diamond cubic Si [Fd-3m], S on Si's site, in its lowest form at each charge; HSE06; isotropic principal value of the elastic dipole (positive if it expands the crystal) (charge +1, Fermi level at the valence band top): -0.2 eV